DFT results

Q: What does r2SCAN+rVV10 give for the reaction AsH2* → AsH* + H* (decomposition of an adsorbed fragment; the group's H moves to a surface P atom that is three or more bonds from its site, and its As atom bonds to a surface P atom that is three or more bonds from its site) at two bonded surface atoms (Ga-AsH2 and P-H) on (110) surface of GaP, otherwise clean (periodic cell with a 1.25 nm² cross section) (remark: the saddle may be that of another motion)?
A: The ZPE correction to the activation barrier is -0.03 eV.